First-principles data

GaHPo (Cm) by r2SCAN+rVV10 → n(Ga 4s) per atom summed over filled states 1.2, centre of gravity of the occupied Ga 4s states with respect to the top of the valence band -6.08 eV, n(Ga 4p) per atom summed over filled states 1.9, centre of gravity of the occupied Ga 4p states with respect to the top of the valence band -3.35 eV, n(H 1s) per atom summed over filled states 1.0, centre of gravity of the occupied H 1s states with respect to the top of the valence band -6.08 eV